First-principles data

Formula & Symmetry & System & Theory & Remark & Highest zone-center phonon [cm⁻¹] \\
\hline
VSnS$_2$Se$_2$ & P$\bar{3}$m1, #164 & - & rVV10 & without LO-TO splitting & 342 \\
Ni2B & I4/mcm & -2.4% uniaxial strain along [001] & r2SCAN & without LO-TO splitting & 496 \\